Calculated properties

PBEsol run on PtNa₂Te₂ (Cmc2₁), P dopant on a Te site (PTe) (5-fold site), 1 in 12 (remark: doubtful: the moment doesn't fit the electron count, so bands are partly filled on this k-mesh) finished: net spin magnetic moment per cell = 0.778 μ_B, max. atomic spin moment ms = 0.188 μ_B
Hartree-Fock run on Ga₂In₄PAs₅ (P1), Ti dopant on an In site (TiIn) (site 1 of 4), 1 in 12 finished: net spin magnetic moment per cell = 1 μ_B, max. atomic spin moment ms = 0.962 μ_B
MS1 run on KCsSiH₆ (F4̄3m), neutral Cs vacancy (VCs), 72-atom cell (remark: doubtful) finished: net spin magnetic moment per cell = 0.242 μ_B, max. atomic spin moment ms = 0.005 μ_B
LDA run on Al₂GaSc₂N₅ (R3m), Cd dopant on an Al site (CdAl) (site 2 of 2), 1 in 8 (remark: doubtful) finished: net spin magnetic moment per cell = 0.446 μ_B, max. atomic spin moment ms = 0.058 μ_B
PBEsol+D3(BJ) run on CuH₃NCl (I2₁3), neutral Cl vacancy (VCl), 48-atom cell finished: net spin magnetic moment per cell = 0.999 μ_B, max. atomic spin moment ms = 0.204 μ_B
N12-SX run on PtVSe₃Te, I dopant on a Se site (I_Se) (site 3 of 3) in a sheet, 16.7% I finished: net spin magnetic moment per cell = 1.221 μ_B, max. atomic spin moment ms = 1.175 μ_B
r²SCAN run on SnS₂ (I4₁/amd), Ir dopant on a Sn site (IrSn), 1 in 8 finished: net spin magnetic moment per cell = 1 μ_B, max. atomic spin moment ms = 0.350 μ_B
r²SCAN run on ZnCoSr₃O₆ (R3̄c), Cu dopant on a Zn site (CuZn), 1 in 4 (remark: doubtful) finished: net spin magnetic moment per cell = 3 μ_B